Calculated properties

| compound | symmetry | functional | E_f [eV/atom] |
|---|---|---|---|
| Sc2Co5NiB4 | Cmmm, No. 65 | RPA@r2SCAN | -0.44 |